formula & case & theory & frequency of the lowest optical mode at the Γ point [cm-1] \\
\hline
solid C9H27B3N6 (SMILES CN(C)B1N(C)B(N(C)C)N(C)B(N(C)C)N1C) & molecular crystal, space group P-1, 2 formula units per primitive cell & rev-vdW-DF2 & 33 \\